Compound & Space group & Functional & Enthalpy of formation [eV atom⁻¹] \\
\hline
Ga2Al3As5 & Cm & PBEsol & -0.4 \\